Calculated properties

crystal  case  theory  remark  result
a 4-atom Rh cluster on bare ZrN(100)  lowest heaped or upright form  r2SCAN+rVV10  -  shortest Rh-Rh distance within the cluster 2.47 Å; shortest distance to a surface N atom 1.98 Å; net Bader charge on the cluster -2.06 e; net Hirshfeld spin moment on the cluster 0.0 μB; adhesion energy against the free cluster frozen in this shape (positive if bound) 11.85 eV
gaseous CF3CO⁻  singlet, anion of: trifluoroacetyl radical  ωB97X-D3(BJ)  -  zero-point energy 0.522 eV; lowest harmonic wavenumber 66 cm-1; highest harmonic wavenumber 1652 cm-1
Y:HfO2 (polar Pca2_1, 12.5% cation substitution, dopants clustered on adjacent sites, compensating vacancies on 3.12% of O sites)  no applied stress, Hf28Y4O62 model cell, single-domain crystal, axis convention: 1 the longest axis, 3 parallel to P on the fluorite-referenced branch  r²SCAN  not checked against measurements; functionals disagree widely  piezoelectric constant e33 0.52 C/m²
CaF2-type cobalt disilicide  Mg(Co)–V(Co) center, in the lowest-lying minimum on its diffusion path  RPBE  not checked against measurements  lowest principal value of the elastic dipole (positive if it expands the crystal) 4.5 eV; middle principal value of the elastic dipole (positive if it expands the crystal) 12.8 eV; highest principal value of the elastic dipole (positive if it expands the crystal) 13.4 eV
amorphous Al2O3 surface with OH at an areal density of 7.2 nm⁻²  O atom (bonded to C, and to Al of the surface) of intact adsorbed benzaldehyde, adsorbed at a surface density of 0.90 × 10¹⁴ per cm²  r2SCAN ΔSCF on r2SCAN+rVV10 geometries  not checked against measurements; one small patch, and a learned potential made the glass; the surface is metastable, as it has a lower form; less sure, as electrons probably drifted into a level that the hole pulls down  core-level O 1s binding-energy shift (relative to O bonded to C in gaseous benzaldehyde) 0.58 eV; final-state (screening) part of the O 1s shift (relative to O bonded to C in gaseous benzaldehyde) -0.97 eV
amorphous InGaZnO4 of low density (5.53 g/cm³)  Zn atom (bonded to 4 O at 1.94 to 2.07 Å), defect-free, quenched sample 5  r²SCAN  such values missed their lab check; a learned potential made the glass  quadrupole coupling C_Q of ⁶⁷Zn 19.5 MHz; field-gradient asymmetry η 0.76
gaseous ZnHBr  name: bromohydridozinc  ωB97X-D3(BJ)  -  Hirshfeld charge on the Zn atom 0.43 e; Hirshfeld charge on the H atom -0.14 e; Hirshfeld charge on the Br atom -0.29 e
c-silicon  interstitial Pd (Pd(i)) diffusion, path: the lowest for long-range travel, charge 0  PBEsol  -  migration barrier 0.22 eV
(-111) face of bare monoclinic HfO2  ordered monolayer of the carboxylic acid C13H26O2 (R-COOH → RCOO* + H*, R = dodecyl, H* on a surface anion), 4.58 molecules/nm², 2 per cell  rev-vdW-DF2  not checked against measurements  reaction energy per molecule (from the uncoated surface and the gas, negative if favourable) -2.96 eV; reaction energy per area (from the uncoated surface and the gas, negative if favourable) -13.6 eV/nm²
amorphous In-Ga-Zn-O (In:Ga:Zn = 3:2:1)  O atom (bonded to 2 Ga and 2 Zn at 1.83 to 2.16 Å), quenched, defect-free, sample ID 1  HSE06 on r2SCAN geometries  such values missed their lab check; a learned potential made the glass  quadrupole coupling C_Q of ¹⁷O -3.29 MHz
TiN(111) + 1 ML O (next-layer N sites) + 1/3 ML H (on O)  reaction O-H* + HfCl4 → O-HfCl3* + HCl, 0.93 nm² surface unit cell  optB88-vdW//r2SCAN+rVV10  not checked against measurements; other bonds change too  reaction energy (from the separated reactants to the adsorbed products) -1.57 eV; reaction energy (from the separated reactants to the separated products) -1.27 eV; desorption energy of the gaseous product 0.30 eV
reaction Ru(cymene)(chd)* + O* → Ru(cymene)* + cyclo[CH(O)CH2CH2CHCHCH]* on Ru(10-15)  chd: 1,3-cyclohexadiene, cymene: p-cymene  rev-vdW-DF2  the barrier may be far too high, as the path may not begin at the reactant's lowest pose  Ru-C distance in the transition state (breaking bond) 2.61 Å; C-O distance in the transition state (forming bond) 2.00 Å; magnitude of the transition state's imaginary frequency (rigid slab) 383 cm-1; net Bader charge on the adsorbate in the transition state -1.13 e; zero-point correction to the forward barrier -0.09 eV
reaction of SiCl4 with SiH4 to form SiH3SiCl3 and HCl in the gas phase  -  PBE0-D3(BJ)//ωB97X-D3(BJ)  not checked against measurements  activation enthalpy at 298 K (from separated reactants, singlet path) 240.5 kJ/mol
amorphous In-Ga-Zn-O (In:Ga:Zn = 4:1:1)  In atom (bonded to 5 O; 3.68 Å from the defect) at interstitial H (charge -1; as H on metal; nearest metals Zn at 1.7 Å, In at 2.1 Å, Ga at 2.2 Å, In at 3.2 Å and In at 3.7 Å)  r²SCAN  not checked against measurements; a learned potential made the glass; usually not the lowest form at this charge; includes a lasting rearrangement of the glass; without the cell's charged background, about 0.2 eV higher per unit of positive charge; with the core hole its sign may differ  initial-state In 1s binding-energy shift (relative to its element's mean in the defect-free film) 0.43 eV; initial-state In 1s binding-energy shift (relative to the same atom without the defect) 0.23 eV
gas-phase reaction WCl5(OMe) → WCl5 + OMe  -  r2SCAN-D4//PBE0-D3(BJ)  not checked against measurements; spin-orbit coupling is treated only roughly  bond dissociation enthalpy at 298 K 280.1 kJ/mol
α-In2Se3-type monolayer of In2Se3 at the transition state of uniform reversal with its dipole opposite to the polar form's  the polar form is taken with its fourfold metal below and sixfold above, in an applied vertical field D/ε0, positive upward, atoms held fixed  LDA  not checked against measurements  energy relative to its polar form at -2 V/nm 71.86 meV per 5-atom cell; energy relative to its polar form at -1 V/nm 54.81 meV per 5-atom cell; energy relative to its polar form at -0.4 V/nm 44.62 meV per 5-atom cell; energy relative to its polar form at 0 V/nm 37.84 meV per 5-atom cell; energy relative to its polar form at 0.4 V/nm 31.08 meV per 5-atom cell; energy relative to its polar form at 1 V/nm 20.97 meV per 5-atom cell